Calculated properties

With HSE, we obtain for the (10-10) surface of Sc3Ru3BP2 in P-62m (slab thickness = 11.3 Å) an electron work function of 3.53 eV.
Calculations on a slab cut parallel to the (10-10) plane of LaPtPdIn (film thickness ~8 Å) with rev-vdW-DF2 yield an electron work function of 3.64 eV.
Calculations on the (110) surface of NbRu2RhAl2 in P4mm (slab thickness = 4.3 Å) with GAM yield an electron work function of 4.42 eV.
Calculations on a two-dimensional crystal of Hf3Ta2S2Se8 in Cm (layer count 2) with DFT-LDA yield an electron work function of 5.48 eV.